Computed values

Q: What does r2SCAN-D4//ωB97X-D3(BJ) give for the gas-phase dissociative ionization e⁻ + Hf(SH) → Hf⁺ + SH + 2 e⁻ (remark: not checked against measurements; an atom's spin-orbit lowering may be too small; the neutral has a lower form)?
A: The thermochemical threshold E$_{th}$(0 K) is 10.37 eV.